DFT results

crystal & space group & system & method & result \\
\hline
VHf$_{2}$Se$_{4}$Te$_{2}$ & No. 156 & - & rev-vdW-DF2 & atomic volume 26 Å³/atom \\
ZnCu$_{2}$Si$_{2}$ & No. 12 & -1% biaxial strain in the (001) plane & LDA & density of states within about 0.2 eV of the Fermi energy 0.285 states/eV per atom \\